First-principles data

At the DFT-LDA level, Ir₂PtAl₃ (P4/mmm, No. 123) shows a volume of 13.5 Å³/atom.
At the PET-OMat-S+D3(BJ) (machine-learned potential) level, Cd₃Hg₅O₈ (P1, No. 1) (under 6 GPa) shows a volume of 14.0 Å³/atom.